Ba2IrSiC6 [P-6m2]
functional: r2SCAN
share of sunlight that a flat surface absorbs: 47 %
plasmonic quality −ε1/ε2 at 633 nm: 1.04
reflectance at 633 nm: 56 %
transmittance of daylight through a film 10 nm thick: 59 %
contrast of the reflectance between polarisations at 633 nm: 58 points

delta-Pd2Al3
functional: r2SCAN
share of sunlight that a flat surface absorbs: 43 %
plasmonic quality −ε1/ε2 at 633 nm: 0.06
reflectance at 633 nm: 54 %
transmittance of daylight through a film 10 nm thick: 32 %
contrast of the reflectance between polarisations at 633 nm: 5 points
ratio of the second-greatest to the greatest of the three principal plasma energies: 1

MoAlB3 [Cmcm]
functional: r2SCAN
share of sunlight that a flat surface absorbs: 41 %
plasmonic quality −ε1/ε2 at 450 nm: 0.00
reflectance at 450 nm: 48 %
contrast of the reflectance between polarisations at 450 nm: 4 points

Li2MgGe3 [I41/amd]
functional: r2SCAN
share of sunlight that a flat surface absorbs: 31 %
plasmonic quality −ε1/ε2 at 250 nm: 0.96
reflectance at 250 nm: 64 %
transmittance of daylight through a film 10 nm thick: 18 %
contrast of the reflectance between polarisations at 250 nm: 14 points
ratio of the second-greatest to the greatest of the three principal plasma energies: 0.87

YCdSn3P5 [R3m]
functional: r2SCAN
share of sunlight that a flat surface absorbs: 48 %
plasmonic quality −ε1/ε2 at 532 nm: 0.00
reflectance at 532 nm: 48 %
transmittance of daylight through a film 10 nm thick: 21 %

Heusler YPd2Pb [Fm-3m]
functional: r2SCAN
share of sunlight that a flat surface absorbs: 41 %
plasmonic quality −ε1/ε2 at 633 nm: 0.86
reflectance at 633 nm: 66 %
transmittance of daylight through a film 10 nm thick: 48 %
contrast of the reflectance between polarisations at 633 nm: 0 points
ratio of the second-greatest to the greatest of the three principal plasma energies: 1

Ta2Nb3 [Fmmm]
functional: r2SCAN
share of sunlight that a flat surface absorbs: 31 %
plasmonic quality −ε1/ε2 at 633 nm: 0.19
reflectance at 633 nm: 50 %
share of daylight that a film 10 nm thick passes: 29 %

Ba6PdPt [R-3]
functional: r2SCAN
share of sunlight that a flat surface absorbs: 49 %
plasmonic quality −ε1/ε2 at 633 nm: 0.40
reflectance at 633 nm: 53 %
transmittance of daylight through a film 10 nm thick: 47 %

PtZnSi [F-43m]
functional: r2SCAN
share of sunlight that a flat surface absorbs: 20 %
plasmonic quality −ε1/ε2 at 633 nm: 3.76
reflectance at 633 nm: 88 %
transmittance of daylight through a film 10 nm thick: 58 %

MgPdIn [Pnma]
functional: r2SCAN
share of sunlight that a flat surface absorbs: 31 %
plasmonic quality −ε1/ε2 at 633 nm: 0.61
reflectance at 633 nm: 62 %
transmittance of daylight through a film 10 nm thick: 27 %

YNiGa [Pnma]
functional: r2SCAN
share of sunlight that a flat surface absorbs: 41 %
plasmonic quality −ε1/ε2 at 633 nm: 0.18
reflectance at 633 nm: 57 %
transmittance of daylight through a film 10 nm thick: 30 %
contrast of the reflectance between polarisations at 633 nm: 3 points
redness a* less yellowness b*: -3

PtBi2 [P31m]
functional: r2SCAN+rVV10
share of sunlight that a flat surface absorbs: 36 %
plasmonic quality −ε1/ε2 at 800 nm: 0.00